Computed values

When H at an interstitial site in orthorhombic Sr2LaGaO5 (Fmmm) is calculated with r²SCAN with HSE06 band edges, the transition level ε(+/-) measured from the VBM is 3.35 eV and the transition level ε(+/-) measured down from the CBM is 1.64 eV.
We ran DFT-HSE06 on a Se-site vacancy in wurtz-stannite Cu2CdSiSe4 (at (0.23, 0.16, 0.64) on the 4b Wyckoff position) (remark: further charges may be stable) and found that its transition level ε(2+/0) measured from the VBM is 0.25 eV, its transition level ε(2+/0) measured down from the CBM is 1.32 eV, its transition level ε(0/2-) measured from the VBM is 1.56 eV and its transition level ε(0/2-) measured down from the CBM is 0.01 eV.
When a Cd-on-Ag antisite in tetragonal AgCd2AlO4 (I-42m) is calculated with r²SCAN with HSE06 band edges (remark: Its formation energy is below zero at every Fermi level, so either the crystal takes up this defect in bulk, or a competing phase that would limit it isn't listed), the transition level ε(+/0) measured from the VBM is 1.34 eV and the donor ionization energy (+/0) is 0.02 eV.
We ran PBE0 on N on O's site next to N on O's site in wurtzite ZnO (P63mc) and found that its transition level ε(2+/-) measured from the VBM is 2.18 eV and its transition level ε(-/2-) measured from the VBM is 2.62 eV.
We ran r²SCAN with HSE06 band edges on Ba vacancy in Ba3(BO3)P (P63/mmc) (site 4f at 1/3 2/3 0.6) (remark: further charges may be stable) and found that its transition level ε(-/2-) measured from the VBM is 0.55 eV and its transition level ε(-/2-) measured down from the CBM is 1.72 eV.
When a Se-on-Zn antisite in tetragonal HgZnSe2 (I-42d) is calculated with DD-RSH-CAM (remark: further charges may be stable), the transition level ε(2+/+) measured from the VBM is 0.43 eV, the transition level ε(2+/+) measured down from the CBM is 0.93 eV, the transition level ε(+/0) measured from the VBM is 0.61 eV and the donor ionization energy (+/0) is 0.75 eV.
We ran DD-RSH-CAM on a Li-on-Zn substitution in monoclinic Ba2ZnO3 (C2/c) and found that its transition level ε(+/-) measured from the VBM is 1.81 eV and its transition level ε(+/-) measured down from the CBM is 3.99 eV.
When In on W's site in In6WO12 (R-3) is calculated with r²SCAN with HSE06 band edges (remark: further charges may be stable), the transition level ε(+/0) measured from the VBM is 0.69 eV, the donor ionization energy (+/0) is 3.01 eV, the transition level ε(0/3-) measured from the VBM is 1.50 eV and the transition level ε(0/3-) measured down from the CBM is 2.20 eV.
When a complex of a N-on-O substitution and an O-site vacancy in α-Al2O3 (R-3c) is calculated with DFT-r2SCAN (remark: at or just beyond a band edge in HSE06), the transition level ε(-/3-) measured from the VBM is 7.51 eV.
We ran DFT-HSE06 on a P-on-Sn antisite in chalcopyrite CdSnP2 (remark: further charges may be stable) and found that its transition level ε(+/0) measured from the VBM is 1.20 eV and its donor ionization energy (+/0) is 0.00 eV.
We ran DFT-r2SCAN on a complex of an As-site vacancy and H at an interstitial site in zinc blende AlAs (F-43m) and found that its transition level ε(2+/0) measured from the VBM is 0.67 eV, its acceptor ionization energy (0/-) is 1.55 eV and its transition level ε(-/2-) measured from the VBM is 1.70 eV.
We ran DD-RSH-CAM on a Li-on-Zn substitution in tetragonal Zn2GeSiP4 (I-4) (on the 2c site with fractional coordinates (0, 0.5, 0.25)) and found that its acceptor ionization energy (0/-) is 0.04 eV and its transition level ε(0/-) measured down from the CBM is 1.92 eV.
When a Sb-site vacancy in tetragonal LaZnSbO (P4/nmm) is calculated with r²SCAN with HSE06 band edges, the transition level ε(+/-) measured from the VBM is 0.47 eV and the transition level ε(+/-) measured down from the CBM is 0.11 eV.
When a Cl-on-O substitution in triclinic In4Sn3O12 (P1) (on the 1a site, fractional coordinates 0.48, 0.63, 0.17) is calculated with DFT-HSE06 (remark: further charges may be stable), the transition level ε(+/0) measured from the VBM is 2.75 eV and the donor ionization energy (+/0) is 0.00 eV.
When a Br-on-Te substitution in orthorhombic Ba2Ge2Te5 (Pna21) (on the 4a site, fractional coordinates 0.08, 0.7, 0.55) is calculated with r²SCAN+rVV10 with HSE06 band edges, the transition level ε(+/0) measured from the VBM is 1.09 eV, the donor ionization energy (+/0) is 0.26 eV, the acceptor ionization energy (0/-) is 1.13 eV and the transition level ε(0/-) measured down from the CBM is 0.22 eV.
When a F-on-S substitution in orthorhombic Ba5Se4S (Immm) is calculated with DD-RSH-CAM, the transition level ε(+/0) measured from the VBM is 3.45 eV and the donor ionization energy (+/0) is 0.04 eV.